With DD-PBE0 on HSE06 geometries, we obtain for the (S_Si + Al_Si) complex in diamond cubic Si [#227] (charge 0, spin 1/2, about Cs symmetry, nucleus: Si with 4 Si at 2.35 to 2.36 Å, 5.78 Å from the atom with the most spin) (remark: the isotropic part lacks core polarization) an isotropic ²⁹Si hyperfine coupling a of -27.7 MHz and an axial ²⁹Si hyperfine coupling b (A∥ = a + 2b) of -1.26 MHz.